Computed values

- non-crystalline InGaZnO4 formed by cooling at 3 kelvin per picosecond, Zn atom (with a share of the trapped electrons; neighbours O at 1.97, 2.03 and 2.18 Å; nearest metal Ga at 2.44 Å; 1.89 Å from the defect) at an O vacancy holding one H (charge -1; as H on metal; the missing O was bonded to 1 In, 1 Ga and 2 Zn; nearest metals Ga at 1.7 Å, Zn at 1.9 Å, In at 2.4 Å, Zn at 2.5 Å and Ga at 3.5 Å): LAK ΔSCF on r²SCAN geometries (remark: not checked against measurements; a learned potential made the glass; it may ionize in a larger cell; metals trap two of the electrons, and in HSE06 such forms are almost never as stable as charge +1; without the cell's charged background, about 0.2 eV higher per unit of positive charge) Zn 2p BE shift vs. mean Zn BE of the defect-free film -0.48 eV